The initial uptake of RuO4 after the inhibitor benzotriazole (100 Pa; a full layer wherever it stays) on pristine Ru(0001) compared to a-SiO₂ with a surface OH density of 4.1 per nm² (precursor at 10 Pa) was studied in transition-state theory on rev-vdW-DF2//r2SCAN+rVV10 (no better than guessing on published processes) (remark: this method missed its lab check on sticking probabilities; first steps on ideal surfaces, not a film's selectivity; one patch of a glass that a learned potential made; the limits are for a further step that takes 1 s or no time; the slab has a lower form; this approach missed its lab check on selectivity; uptake on Ru(0001) may be too high; uptake on SiO2 may be too low), where its lower bound on the orders of magnitude by which uptake is faster on Ru(0001) than on SiO₂ at 150 °C equals 6.0, its lower bound on the orders of magnitude by which uptake is faster on Ru(0001) than on SiO₂ at 250 °C equals 5.6, its lower bound on the orders of magnitude by which uptake is faster on Ru(0001) than on SiO₂ at 350 °C equals 5.2, its upper bound of log_10(r_Ru(0001)/r_SiO₂), r = uptake rate, at 150 °C equals 9.0, its upper bound of log_10(r_Ru(0001)/r_SiO₂), r = uptake rate, at 250 °C equals 10.4 and its upper bound of log_10(r_Ru(0001)/r_SiO₂), r = uptake rate, at 350 °C equals 11.3.